Computed values

[PBE] Co₃NiSi₈ (R3̄m), -1% biaxial strain in the (10-10) plane: D(E) averaged from about 0.4 eV below to about 0.4 eV above EF = 0.272 states/eV per atom, strain energy per atom = 2.381 meV/atom, mean in-plane stress σ∥ (positive = tensile) = -2.951 GPa
[PBE] MnGaGe (P4/nmm): D(E) averaged from about 0.2 eV below to about 0.2 eV above EF = 0.587 states/eV per atom, max. atomic spin moment ms = 1.913 Bohr magnetons; vs experiment: ordered moment 1.66 μB (Cu2Sb type, for Mn, M(I) site)
[PBEsol] RuPt (P4/mmm), on the lattice of FeRu: avg. NN distance rNN = 2.539 Å, average of the 12 shortest interatomic distances from the Pt site = 2.549 Å
[PET-OMat-S (machine-learned potential)] La₂MnAlO₆ (P4/mmm): elastic constant C44 = 102.1 GPa
[PET-OMAD-S (machine-learned potential)] chalcopyrite AgGaS2 (I-42d): formation energy = -0.52 eV/atom; vs experiment: formation enthalpy -302.8 kJ/mol (298 K, EMF)
[PBEsol+U] HgV₂P₄O₁₄ (P1̄): max. atomic spin moment ms = 1.835 Bohr magnetons
[PBE] AlYO₃ (P3m1), +2% biaxial strain in the (0001) plane, other dimensions held: theoretical band-gap energy = 2.33 eV
[PET-OMat-S (machine-learned potential)] WTeMoO₉ (P3̄m1), P-3m1 order with 0% unlike pairs: cell volume per atom = 14.0 A^3/atom
[PBEsol] Ni₂AuSn (Cmcm), +1.2% biaxial strain in the (001) plane: lattice parameter a = 6.139 Å, length of lattice vector b = 8.886 Å, cell length c = 4.228 Å, crystallographic density Dx = 12.47 g/cc, avg. NN distance rNN = 2.586 Å, minimum first-shell distance around Ni = 2.572 Å
[PBEsol] Nb₂S₅ (C2/m): cell volume per atom = 24.4 A^3/atom
[mBJ] Ga2AlP2Sb (P3m1): CBM effective mass = 0.14 m_e
[LDA] AgCo₂Sn (F4̄3m): net spin moment = 0.67 μ_B/atom